| Compound | Symmetry | System | Theory | Surface energy [J/m2] |
|---|---|---|---|---|
| tetragonal Cr4Mo | I4/m, No. 87 | (101) surface plane, d_slab = 10.6 Å | DFT (LDA) | 3.82 |
| MgGa2GeO6 | C2/c | (110) surface, 12.9 Å film | DFT (r2SCAN) | 1.10 |